First-principles data

Within DFT-r2SCAN, an O atom (bonded to 3 In; 3.19 Å from the defect) at an O vacancy holding one H (charge +1; as H on metal; the missing O was bonded to 1 In, 1 Ga and 1 Zn; nearest metals Zn at 1.9 Å, In at 2.2 Å, Zn at 2.7 Å, Ga at 2.9 Å and In at 3.2 Å) in amorphous InGaZnO4 of low density (5.24 g/cm³) (remark: not checked against measurements; a learned potential made the glass; without the cell's charged background, about 0.2 eV higher per unit of positive charge; with the core hole its sign may differ) is found to have an initial-state O 1s binding-energy shift (relative to its element's mean in the defect-free film) of -0.28 eV and an initial-state O 1s binding-energy shift (relative to the same atom without the defect) of -0.09 eV.